Simulation summary

- LiAgGa2Te4 (lithium silver gallium telluride) [#82]: HSE06 theoretical minimum direct energy gap 1.98 eV
- Na2HgSnSe4 (sodium mercury tin selenide) [#31]: r2SCAN volume 31.1 Å3/atom
- YCdGa [P63mc]: LDA volume 20.9 Å3/atom
- intermetallic Ho2NiAl3 [#166], element: Ni: r2SCAN, harmonic RMS displacement of Ni along one axis at 298 K (r2SCAN) 0.101 angstrom
- TlTaO4 (thallium tantalum oxide) [#88]: HSE06+D3 net spin moment 0.00 μ_B/atom
- KCuMoS4 (potassium copper molybdenum sulfide) [#85]: HSE06 theoretical minimum direct energy gap 2.21 eV
- ScRh6Si4 (scandium rhodium silicide) [#187]: r2SCAN volume 14.1 Å3/atom
- InTaF6 (indium tantalum fluoride) [#148]: r2SCAN+U net spin moment 0.00 μ_B/atom